Calculated properties

With N12, we obtain for the (101) face of InLaOSe2 (P4/nmm, tetragonal) (thickness t = 7.8 Å) (remark: doubtful: it includes the strain energy of another functional's geometry) a specific surface energy of 0.34 J/m².

Calculations on the (11-20) face of Cd2S2Se3Zn3 (R3m, rhombohedral) (thickness t = 4.0 Å) with BEEF-vdW (remark: doubtful: it includes the strain energy of another functional's geometry) yield a specific surface energy of 0.28 J/m².

With PBEsol, we obtain for the (101) face of Al4Ge2La2Ni (I4/mmm, tetragonal) (thickness t = 4.1 Å) a specific surface energy of 1.38 J/m².

With r2SCAN+SOC, we obtain for the (10-10) face of Ba2PdSn6 (P-3m1, trigonal) (thickness t = 5.9 Å) a specific surface energy of 0.39 J/m².

With r2SCAN, we obtain for the (010) face of BaPb4Se5 (Immm, orthorhombic) (thickness t = 12.4 Å) a specific surface energy of 0.21 J/m².

With HSE06, we obtain for the (100) face of GeV7 (I4/mmm, tetragonal) (thickness t = 4.2 Å) (remark: doubtful: it includes the strain energy of another functional's geometry) a specific surface energy of 2.40 J/m².

With PBEsol, we obtain for the (10-10) face of Mn (P63/mmc, hexagonal) (thickness t = 8.5 Å) (remark: doubtful) a specific surface energy of 3.20 J/m².

With MACE-MPA-0 (machine-learned potential), we obtain for the (110) surface of half-Heusler ZrNiGe (F-43m) (6.2 Å film) a specific surface energy of 1.86 J/m².

With PET-MAD-S 1.6 (machine-learned potential), we obtain for the (110) face of MoSiV2 (Ama2, orthorhombic) (thickness t = 5.8 Å) a specific surface energy of 2.86 J/m².

Calculations on the (101) face of Al3FeRh2 (P4/mmm, tetragonal) (thickness t = 8.3 Å) with r2SCAN (remark: doubtful: it includes the strain energy of another functional's geometry) yield a specific surface energy of 2.52 J/m².

With r2SCAN, we obtain for the (100) surface of AlBAs2 (P-4m2) (5.5 Å film) a specific surface energy of 0.98 J/m².

With PET-OMat-S (machine-learned potential), we obtain for the (101) face of Cr8Mo (I4/mmm, tetragonal) (thickness t = 10.8 Å) a specific surface energy of 3.27 J/m².

With PBEsol, we obtain for the (11-20) face of F6KRh (R-3, rhombohedral) (thickness t = 7.5 Å) a specific surface energy of 0.07 J/m².

Calculations on the (10-10) face of InTi5 (P-62m, hexagonal) (thickness t = 13.1 Å) with r2SCAN+SOC (remark: doubtful: it includes the strain energy of another functional's geometry) yield a specific surface energy of 2.23 J/m².

With PET-OMAD-S (machine-learned potential), we obtain for the (010) surface of SrMg3SnN4 (Cm) (6.9 Å film) a specific surface energy of 1.45 J/m².

Calculations on the (010) face of Hf5Zn (Cmmm, orthorhombic) (thickness t = 6.5 Å) with PET-OMat-S (machine-learned potential) yield a specific surface energy of 1.76 J/m².

With rev-vdW-DF2, we obtain for the (001) surface of BaSiSe3 (C2/m) (21.3 Å film) (remark: doubtful: it includes the strain energy of another functional's geometry) a specific surface energy of 0.25 J/m².

Calculations on the (100) face of CoCu2O2S2Sr2 (I4/mmm, tetragonal) (thickness t = 7.6 Å) with HSE06 (remark: doubtful: it includes the strain energy of another functional's geometry) yield a specific surface energy of 0.65 J/m².

Calculations on the (100) face of Co2Ni5Pt2 (C2/m, monoclinic) (thickness t = 10.2 Å) with EAM (force field) yield a specific surface energy of 2.30 J/m².

With HSE06, we obtain for the (110) face of Ge3MoSi3W2 (I4mm, tetragonal) (thickness t = 6.9 Å) (remark: doubtful: it includes the strain energy of another functional's geometry) a specific surface energy of 2.26 J/m².

Calculations on the (100) surface of Y4Ga2O (I4/mmm) (11.2 Å film) with r2SCAN+D3(BJ) yield a specific surface energy of 1.34 J/m².

Calculations on the (110) face of SnVW (I4/mmm, tetragonal) (thickness t = 4.5 Å) with HSE06 (remark: doubtful: it includes the strain energy of another functional's geometry) yield a specific surface energy of 1.76 J/m².

With HSE06, we obtain for the (11-20) face of NiRu (P3m1, trigonal) (thickness t = 5.2 Å) (remark: doubtful: it includes the strain energy of another functional's geometry) a specific surface energy of 1.97 J/m².

With HSE06, we obtain for the (110) face of L21 InPt2Sc (thickness t = 6.9 Å) (remark: doubtful: it includes the strain energy of another functional's geometry) a specific surface energy of 1.17 J/m².

With r2SCAN, we obtain for the (100) face of Al9Nb2Ta (C2/m, monoclinic) (thickness t = 8.6 Å) a specific surface energy of 2.43 J/m².

With PBEsol, we obtain for the (11-20) face of LaNi2ScSi2 (P-3m1, trigonal) (thickness t = 8.2 Å) a specific surface energy of 1.73 J/m².

With PBEsol, we obtain for the (110) face of Al4Ru5Ti (P4/mmm, tetragonal) (thickness t = 8.5 Å) a specific surface energy of 2.58 J/m².

Calculations on the (110) face of IrRhSiZn (F-43m, cubic) (thickness t = 6.3 Å) with BEEF-vdW (remark: doubtful: it includes the strain energy of another functional's geometry) yield a specific surface energy of 1.24 J/m².

With MS-B86bl, we obtain for the (110) face of MoV (P4/nmm, tetragonal) (thickness t = 10.8 Å) (remark: doubtful: it includes the strain energy of another functional's geometry) a specific surface energy of 2.90 J/m².

Calculations on the (10-10) surface of Pb4S2SeTe (R-3m) (6.2 Å film) with AM05 (remark: doubtful: it includes the strain energy of another functional's geometry) yield a specific surface energy of 0.42 J/m².

Calculations on the (10-11) face of InOSc (R-3m, rhombohedral) (thickness t = 11.8 Å) with MACE-MPA-0 (machine-learned potential) yield a specific surface energy of 0.66 J/m².

Calculations on the (010) surface of ScHf5C6 (C2/m) (9.8 Å film) with HSE06 (remark: doubtful: it includes the strain energy of another functional's geometry) yield a specific surface energy of 3.74 J/m².